Formula & Symmetry & System & Theory & Remark & Result \\
\hline
potassium tetrafluorocuprate(II) (K$_{2}$CuF$_{4}$) & P2$_{1}$/c & - & PBE+D3(BJ) & - & net moment 0.14 μB/atom \\
Al6 Ta1 Ti1 & Cmmm & (010) in-plane biaxial strain of -1.5% & DFT-PBE & - & density of states within about 0.2 eV of the Fermi level 0.278 states/eV per atom; energy relative to the unstrained cell 7.080 meV/atom; mean in-plane stress, positive in tension -4.764 GPa \\
Pt1 Si4 Ti3 & Pm & [010] axis strained uniaxially by +1% & DFT-PBE & - & volume 15.0 Å³/atom \\
Ir3 O8 W1 & Cmmm & - & revPBE & - & volume 11.3 Å³/atom \\
Nb6CN2 & P-3m1 & -1% biaxial strain in the (0001) plane & DFT-PBE & doubtful: the average over energy may be far from the value at the Fermi level itself, and can even change the other way & density of states within about 0.2 eV of the Fermi level 0.436 states/eV per atom \\
Ge1 N8 Si4 Zr1 & R3m & +2% equibiaxial strain in (11$\bar{2}$0), other strain components zero & DFT-PBE & - & calculated band gap 1.15 eV \\
Bi1 O10 Sb2 Ta1 & Pm & - & DFT-PBEsol & doubtful & density of states within about 0.4 eV of the Fermi level 0.189 states/eV per atom \\
Pt3In3BC & Amm2 & - & DFT (LDA) & doubtful: it includes the strain energy of another functional's geometry & energy of formation 0.34 eV/atom \\